β-Si3N4(0001) bearing 6.0 NH2/nm² and 6.0 NH/nm², then modified with 1.3 added HF/nm², recoil ejection of HF from the surface, non-covalently held HF, kicked as one body along the outward normal with 1.511 eV, F depth 0.94 Å from the topmost atom, 1.50 nm² cell, 0 K, one trajectory by r²SCAN molecular dynamics (remark: may be off, as the trajectory didn't conserve energy well) → height gain of the HF after 14.8 fs 0.550 Å, height gain of the HF after 29.8 fs 1.04 Å, height gain of the HF after 46.3 fs 1.52 Å, height gain of the HF after 65.78 fs 2.01 Å, height gain of the HF after 88.13 fs 2.51 Å, height gain of the HF after 113.03 fs 3.02 Å
non-crystalline SiO2 with free OH, rearranged, then with added HF at an areal density of 5.5 nm⁻², recoil ejection of HF from the surface, non-covalently held HF, kicked as one body along the outward normal with 1.144 eV, F depth 2.78 Å from the topmost atom, 1.45 nm² cell, 0 K, one trajectory by r²SCAN molecular dynamics (remark: may be off, as the trajectory didn't conserve energy well; a learned potential made the glass) → height gain of the HF after 134.8 fs 3.51 Å, height gain of the HF after 163.3 fs 4.00 Å, height gain of the HF after 197.8 fs 4.51 Å